Calculated properties

1. gallium mononitride (GaN), Mn_Ga–Mg_Ga complex, charge +1, spin 1, about Cs symmetry, nucleus: Ga with 4 N at 1.93 to 2.05 Å, 3.19 Å from the atom with the most spin: PBEsol on HSE06 geometries (remark: the isotropic part lacks core polarization) isotropic ⁶⁹Ga hyperfine coupling a 26.1 MHz, axial ⁶⁹Ga hyperfine coupling b (A∥ = a + 2b) 2.00 MHz
2. beta-Ga2O3 (space group C2/m), F on O's site next to Li on Ga's site, charge +2, spin 3/2, on the Ga site with 4 O at a mean 1.84 Å and the O site with 4 Ga at a mean 2.01 Å, about Cs symmetry, nucleus: Ga with 6 O at 1.93 to 2.06 Å, 2.02 Å from the atom with the most spin, mean of 2 alike: DD-PBE0 on HSE06 geometries (remark: the ground state is unsure; the isotropic part lacks core polarization) isotropic ⁶⁹Ga hyperfine coupling a -20.8 MHz, axial ⁶⁹Ga hyperfine coupling b (A∥ = a + 2b) -0.22 MHz